Formula & Symmetry & Case & Theory & Remark & Energy relative to the I-42m order [meV/atom] \\
\hline
Hg$_2$SeTe & No. 115 & - & HSE & doubtful: it includes the strain energy of another functional's geometry & 3.620 \\
AsCu$_3$Se$_4$ & No. 7 & - & PBEsol+D3(BJ) & doubtful: it includes the strain energy of another functional's geometry & 26.37 \\
HgK$_2$SiTe$_4$ & No. 125 & P-42m order with 100% unlike pairs & r2SCAN+rVV10 & doubtful: it includes the strain energy of another functional's geometry & 18.67 \\
CuMg$_2$S$_4$Sc & No. 38 & - & HSE & - & 55.38 \\
ordered HgS0.25Se0.25Te0.5 & C2, No. 5 & - & SOGGA11 & doubtful: it includes the strain energy of another functional's geometry & -5.825 \\
CdHg$_2$MgSe$_4$ & No. 25 & - & r²SCAN & - & -0.254 \\
Cu2HgSnSe4 & Pmm2 & - & MACE-MPA-0 (machine-learned potential) & - & 34.10 \\
Cd$_3$MgTe$_4$ & No. 7 & - & r²SCAN & - & -0.115 \\
HfMgTe$_4$Tl$_2$ & No. 125 & - & TM & - & 2.115 \\
LiO$_4$ScZn$_2$ & No. 82 & - & RPA@r2SCAN & - & 5.225 \\
In$_2$Sb$_4$SnZn & No. 38 & - & PBEsol+D3(BJ) & doubtful: it includes the strain energy of another functional's geometry & 9.838 \\
Ag2CdSnSe4 & Aem2 & - & r²SCAN & - & 72.39 \\